Computed values

formula  symmetry  theory  wire-grid extinction ratio (ER) at λ = 248 nm [dB]  wire-grid polarizer transmittance at 248 nm [%]
Rb₃Ag₃Bi₂  #166  Meep, on r²SCAN with the gap of HSE06  16.4  40